Calculated properties

[DFT-HSE06] Zr5Pb3O (P63/mcm), F substituting for O, 1 in 4: substitution energy = 1.09 eV
[MACE-MPA-0 (machine-learned potential)] monoclinic MnN₃SrZr (P2₁/m, monoclinic): formation energy = -1.02 eV per atom
[PET-OMat-S (machine-learned potential)] tetragonal FePt₂ (I4₁/amd, tetragonal): formation energy = -0.22 eV per atom
[AM05] tetragonal ordered Ta₀.₆₂₅Nb₀.₃₇₅C (P4/mmm, tetragonal), Pb substitutional on Ta (site 2 of 2), on 1 of 10 sublattice sites (remark: doubtful: it includes the strain energy of another functional's geometry): substitution energy = 7.91 eV
[DFT-r2SCAN] rhombohedral La₂NiRu₃ (R-3m, rhombohedral), neutral vacancy on the Ni sublattice, 24-atom supercell: density of states within about 0.4 eV of the Fermi level = 0.852 states/eV per atom
[DFT-r2SCAN] monoclinic MoO₆UV (Cm, monoclinic) (remark: doubtful: it includes the strain energy of another functional's geometry): energy of mixing from UV2O6 and UMo2O6 in the C2/m structure = 14.40 meV/atom
[DFT-r2SCAN] Zr3AlC2 MAX phase (P63/mmc), O substituting for C, 25% O: density of states within about 0.4 eV of the Fermi level = 0.344 states/eV per atom
[mBEEF] rhombohedral FeNb₃Zr₂ (R-3m, rhombohedral), Co substitutional on Fe, on 1 of 4 sublattice sites: density of states within about 0.4 eV of the Fermi level = 0.914 states/eV per atom
[DFT-PBEsol] monoclinic Ca₂Ir₂LaYZn₂ (C2, monoclinic): formation energy = -0.45 eV per atom
[DFT-HSE06] hexagonal ordered Ta₀.₇₅Nb₀.₂₅Zn₃ (P-6m2, hexagonal): calculated band gap = 0.00 eV
[HSE12] Mn3Fe2Co (Cmm2) (remark: doubtful: the run may have ended in a false, metastable or unconverged electronic or spin state): density of states within about 0.2 eV of the Fermi level = 0.364 states/eV per atom, spin polarisation near the Fermi level = -35.32 %, largest spin moment on one atom = 3.660 μB
[DFT-r2SCAN] tetragonal Cr₂Ni₉Sn (P4/mmm, tetragonal), neutral vacancy on the Sn sublattice, 48-atom supercell: density of states within about 0.4 eV of the Fermi level = 1.090 states/eV per atom, spin polarisation near the Fermi level = 15.10 %, net spin moment of the cell = 31.62 μB, largest spin moment on one atom = 2.704 μB
[HSE12s] tetragonal AlCrCu(101) surface (P4/nmm, tetragonal), 8.3 Å slab: density of states within about 0.2 eV of the Fermi level = 0.371 states/eV per atom
[DFT-r2SCAN] trigonal Au₃FrSe₂ (P-3m1, trigonal): calculated widest gap near the Fermi level = 2.364 eV, calculated gap between filled and empty levels = 2.364 eV
[DFT-PBEsol] NaMg2AlSeS3 (Cm): volume = 23.3 Å³ per atom
[DFT-PBEsol] monoclinic C₄HfMoTa₂(010) surface (C2/m, monoclinic), 7.9 Å slab: density of states within about 0.2 eV of the Fermi level = 0.502 states/eV per atom